First-principles data

formula	case	method	remark	activation energy of the reaction from the adsorbed state, from the local Arrhenius slope at 250 °C [eV]	common logarithm of the forward reaction rate coefficient (per second, from the adsorbed state) at 250 °C	lg(k_rev/s⁻¹), T = 250 °C	log10 of the reaction probability per impingement at T = 250 °C
amorphous HfO2 with 6.7 OH per nm²	reaction [C6H6N]* + HfCp(OMe)3 → OMe* + [C6H6N]Hf(C5H5)(OMe)2 (HfCp(OMe)3 = (cyclopentadienyl)trimethoxohafnium) at a full inhibitor layer of aniline (bound by aniline + OH* → C6H6N* + H2O; 4.2 per nm²), 1.19 nm² cell, gas at 10 Pa	transition-state theory on ωB97M-V//r²SCAN+rVV10	not checked against measurements; one patch of a glass that a learned potential made; with estimated vibrations	1.36	-5.7	-0.7	-17.2